{"formula": "reaction Ru(CH2CHCHCH2)(PhEt)* → Ru(cyclo[C(CH2CH2)CHCHCHCHCH])(CH2CHCHCH2)* + H* on Ru(10-15) precovered with 5.9 O per nm²", "case": "1.69 nm² cell, PhEt: ethylbenzene", "xc": "harmonic transition-state theory on rev-vdW-DF2", "remark": "this method missed its lab check on clean surfaces' barriers; the layer rearranges into a higher form than its reference, and a lower one may exist; the search may have missed a lower arrangement of the layer; may be too fast, as any rise to the separated fragments isn't counted", "base-10 logarithm of the forward reaction rate constant in s⁻¹ at 200 °C": 5.6, "base-10 logarithm of the forward reaction rate constant in s⁻¹ at 300 °C": 6.6, "base-10 logarithm of the forward reaction rate constant in s⁻¹ at 400 °C": 7.3, "log10 of the reactive sticking probability at 300 °C, assuming no blocking by the layer": 0.0}
{"formula": "clean Cu(100)", "case": "C atom (in C2H5; bonded to 3 H and C) of the adsorbed product of the step ZnEt2 → ZnEt* + Et*, coverage 0.99 per nm²", "xc": "r²SCAN+rVV10", "remark": "the product may have lower forms", "C-H bond distance [Å]": 1.10, "d_C-C [Å]": 1.52, "vertical distance above the highest heavy atom of the adsorbate-free surface [Å]": 2.6}
{"formula": "a-InGaZnO₄ surface at a coverage of 6.9 OH/nm²", "case": "band of the O-H stretch of OH bonded to Ga (one mode per cell) at the reacting site after the step O-AlCl2* + H2O → O-AlCl(OH)* + HCl (earlier: AlCl3 monomer binds at O-H and loses Cl as HCl), 1.2 nm² cell", "xc": "rev-vdW-DF2", "remark": "such values missed their lab check in r2SCAN+rVV10; one small patch, and a learned potential made the glass; the product may have lower forms", "wave number (harmonic) [cm-1]": 3671}
{"formula": "clean TiN(100) surface", "case": "ordered monolayer of the thiol C6H5F9S (R-SH → RS* + ½ H2, R = 1H,1H,2H,2H-perfluorohexyl), 3.74 molecules per nm², 2 per cell", "xc": "optB88-vdW on rev-vdW-DF2 geometries", "remark": "this kind of calculation missed its lab check; such changes were mostly too negative; noisy by about 0.05 eV", "work function change upon coating [eV]": 2.56}
{"formula": "interstitial O in amorphous Ga-Zn oxide (Ga:Zn = 1:5)", "case": "at a site where it rests at charge 0 as a peroxide ion, with O bonded to Ga at 1.93 Å, Zn at 2.03 Å, Zn at 2.18 Å, and O bonded to Zn at 2.07 Å, Ga at 2.25 Å", "xc": "HSE06 hybrid DFT", "remark": "a learned potential made the glass; not checked against measurements, and a related check on crystals missed; a single hole may be bound too weakly; one site in one model; includes a lasting rearrangement of the glass", "effective correlation energy U [eV]": -0.42}
{"formula": "wurtzite AlN with Mg on 25% of the cation sites and Ge on 25% of the cation sites", "case": "stress-free, one quasi-random Al24Mg12Ge12N48 cell, uniform polarization reversal through the layered hexagonal structure", "xc": "r²SCAN+rVV10", "mean anion displacement between the two polarization states, relative to the cations [Å]": 1.205, "effective anion charge averaged over the switching path [e]": -2.99}
{"formula": "a-GaZnO (Ga:Zn = 5:1)", "case": "Ga atom (bonded to 4 O; 3.65 Å from the defect) at interstitial H (charge +1; as a hydroxyl; nearest metals Ga at 2.3 Å, Zn at 2.3 Å, Ga at 2.7 Å, Ga at 3.0 Å and Ga at 3.6 Å)", "xc": "r2SCAN meta-GGA", "remark": "such values missed their lab check; a learned potential made the glass; the sign means little, as η is near 1", "quadrupole interaction constant C_Q of the ⁷¹Ga nucleus [MHz]": 20.4, "η_Q": 0.97}
{"formula": "amorphous In-Ga-Zn-O (In:Ga:Zn = 5:1:6)", "case": "O atom (bonded to 1 In and 3 Zn; 3.08 Å from the defect) at an O vacancy (charge +2; the missing O was bonded to 2 In and 2 Zn; nearest metals Zn at 2.1 Å, In at 2.2 Å, In at 2.3 Å, Zn at 2.4 Å and Zn at 3.2 Å)", "xc": "LAK on r²SCAN geometries", "remark": "such values missed their lab check; a learned potential made the glass; the sign means little, as η is near 1", "C_Q(¹⁷O) [MHz]": -1.59}